Simulation summary

At the r2SCAN+rVV10 level, SiH3(NSi2H6) adsorbed on a full inhibitor layer of butanethiol (bound by BuSH → C4H9S* + ½ H2; 6.1 per nm²), less one molecule per cell, on bare Cu(111) surface (1.48 nm² cell) shows a nearest-neighbour distance from the molecule's Si to inhibitor H of 2.77 angstrom, a Si height of the precursor above the pristine layer's top heavy atom of 0.2 angstrom and a Bader net charge of the adsorbate of 0.01 e.

At the r2SCAN+rVV10 level, SiH2I2 adsorbed on a full inhibitor layer of butanethiol (bound by BuSH → C4H9S* + ½ H2; 6.1 per nm²), less one molecule per cell, on bare W(110) surface (1.48 nm² cell) (remark: the reference layer relaxed to a lower form) shows a nearest-neighbour distance from the molecule's Si to inhibitor H of 2.83 angstrom, a Si height of the precursor above the pristine layer's top heavy atom of 1.0 angstrom and a Bader net charge of the adsorbate of 0.03 e.